crystal & space group & experiment & functional & result \\
\hline
SrSn2S4 & Pnma & - & r²SCAN+rVV10 & gap slope with pressure -80.2 meV/GPa; calculated gap slope with log volume 3.12 eV; calculated least direct gap slope with log volume 2.77 eV; hydrostatic bulk modulus 38.9 GPa \\
Mg(NH3)2I2 & C2/m & - & r²SCAN+rVV10 & gap slope with pressure 167 meV/GPa; calculated gap slope with log volume -2.72 eV; calculated least direct gap slope with log volume -2.25 eV; hydrostatic bulk modulus 16.2 GPa \\
Li2TiGeO5 & P4/nmm & - & r2SCAN meta-GGA & gap slope with pressure 20.2 meV/GPa; calculated gap slope with log volume -1.91 eV; calculated least direct gap slope with log volume -2.43 eV; hydrostatic bulk modulus 94.7 GPa \\
C5H7ClN2NiO4 & Pna21 & - & r²SCAN+rVV10 & gap slope with pressure -86.6 meV/GPa; calculated gap slope with log volume 1.89 eV; calculated least direct gap slope with log volume 1.85 eV; log moment slope with log volume -0.02; hydrostatic bulk modulus 21.8 GPa \\
Rb4MnSbCl12 & P4/mmm & - & r²SCAN+U+rVV10 & gap slope with pressure -92.0 meV/GPa; calculated gap slope with log volume 1.47 eV; log moment slope with log volume 0.08; hydrostatic bulk modulus 16.0 GPa \\
Zn2Fe3VO8 & C2/m & - & r²SCAN+U & gap slope with pressure -11.2 meV/GPa; calculated gap slope with log volume 2.06 eV; calculated least direct gap slope with log volume 1.58 eV; log moment slope with log volume 0.12; hydrostatic bulk modulus 185 GPa \\
Sr3SeS2 & P-3m1 & - & r²SCAN+rVV10 & gap slope with pressure -41.7 meV/GPa; calculated gap slope with log volume 2.16 eV; calculated least direct gap slope with log volume 1.86 eV; hydrostatic bulk modulus 51.7 GPa \\
CsAlF4·2H2O & C2/c & - & r2SCAN meta-GGA & gap slope with pressure 126 meV/GPa; calculated gap slope with log volume -3.96 eV; calculated least direct gap slope with log volume -4.44 eV; hydrostatic bulk modulus 31.3 GPa \\
manganese(II) metavanadate & C2/c & - & r²SCAN+U & gap slope with pressure -68.2 meV/GPa; calculated gap slope with log volume 3.64 eV; calculated least direct gap slope with log volume 4.01 eV; log moment slope with log volume -0.11; hydrostatic bulk modulus 53.3 GPa \\
La2NTe & Cccm & - & r²SCAN+rVV10 & gap slope with pressure 19.4 meV/GPa; calculated gap slope with log volume -0.91 eV; calculated least direct gap slope with log volume -2.11 eV; log moment slope with log volume 0.01; hydrostatic bulk modulus 46.8 GPa \\
Na4Ti5O12 & C2/m & - & r2SCAN meta-GGA & gap slope with pressure -13.5 meV/GPa; calculated gap slope with log volume 1.15 eV; calculated least direct gap slope with log volume 0.73 eV; hydrostatic bulk modulus 85.0 GPa \\
KNa2Ni2O4 & P21/c & - & r²SCAN+U & gap slope with pressure -13.8 meV/GPa; calculated gap slope with log volume 0.77 eV; calculated least direct gap slope with log volume 0.80 eV; log moment slope with log volume 0.73; hydrostatic bulk modulus 55.7 GPa \\
LaNbO3(TeO3) & P-1 & - & r2SCAN meta-GGA & gap slope with pressure -36.9 meV/GPa; calculated gap slope with log volume 3.20 eV; calculated least direct gap slope with log volume 3.37 eV; hydrostatic bulk modulus 86.6 GPa \\
SrGaMoO5 & C2/c & - & r²SCAN+U & gap slope with pressure -23.7 meV/GPa; calculated gap slope with log volume 2.66 eV; calculated least direct gap slope with log volume -0.10 eV; log moment slope with log volume 0.06; hydrostatic bulk modulus 112 GPa \\
δ-germanium(IV) sulfide & - & GeS2 (amorphous): bulk modulus = 13.5 GPa & r²SCAN+rVV10 & gap slope with pressure -80.5 meV/GPa; calculated gap slope with log volume 1.31 eV; calculated least direct gap slope with log volume 1.38 eV; hydrostatic bulk modulus 16.2 GPa \\
ZrTe2S6 & C2/m & - & r²SCAN+rVV10 & gap slope with pressure -39.8 meV/GPa; calculated gap slope with log volume 1.02 eV; hydrostatic bulk modulus 25.6 GPa \\
CaBe2As2 & P-3m1 & - & r2SCAN meta-GGA & gap slope with pressure -17.0 meV/GPa; calculated gap slope with log volume 1.28 eV; calculated least direct gap slope with log volume 0.90 eV; hydrostatic bulk modulus 75.3 GPa \\
GaHfSbO6 & P42nm & - & r2SCAN meta-GGA & gap slope with pressure 47.4 meV/GPa; calculated gap slope with log volume -10.1 eV; calculated least direct gap slope with log volume -10.1 eV; hydrostatic bulk modulus 213 GPa \\
C4H10O2SSn & Pnma & - & r²SCAN+rVV10 & gap slope with pressure 102 meV/GPa; calculated gap slope with log volume -1.21 eV; calculated least direct gap slope with log volume -1.21 eV; hydrostatic bulk modulus 11.9 GPa \\
KPb2Cl5 & P21/c & - & r²SCAN+rVV10 & gap slope with pressure -23.4 meV/GPa; calculated gap slope with log volume 0.67 eV; calculated least direct gap slope with log volume 0.90 eV; hydrostatic bulk modulus 28.8 GPa \\
Ba2InAsSe5 & Cmc21 & - & r²SCAN+rVV10 & gap slope with pressure 14.5 meV/GPa; calculated gap slope with log volume -0.62 eV; calculated least direct gap slope with log volume -0.25 eV; hydrostatic bulk modulus 42.7 GPa \\
CsAg3SeS & P3m1 & - & r²SCAN+rVV10 & gap slope with pressure -129 meV/GPa; calculated gap slope with log volume 1.32 eV; calculated least direct gap slope with log volume -0.52 eV; hydrostatic bulk modulus 10.3 GPa \\
Na2GeSe3 & P21/c & - & r²SCAN+rVV10 & gap slope with pressure 51.2 meV/GPa; calculated gap slope with log volume -1.00 eV; calculated least direct gap slope with log volume -1.00 eV; hydrostatic bulk modulus 19.5 GPa \\
Ba3Ge2B6O16 & P-1 & - & r2SCAN meta-GGA & gap slope with pressure 38.4 meV/GPa; calculated gap slope with log volume -3.03 eV; calculated least direct gap slope with log volume -2.56 eV; hydrostatic bulk modulus 78.8 GPa \\